Computed values

Within Boltzmann equation in PBEsol, Sc<sub>4</sub>Ga<sub>2</sub>O in I4/mmm (temperature: 300, grain: 20) is found to have a mean relative phonon linewidth at room temperature (BTE, PBEsol) of 1.09 % and a fraction of lattice thermal conductivity due to wave-like tunneling at room temperature from the Boltzmann transport equation with PBEsol of 2.19 %.

AgGaGe2Se6 in Cc (temperature: 300) was studied in Boltzmann equation in PBEsol, where its mean relative phonon linewidth at room temperature (BTE, PBEsol) equals 15.53 %.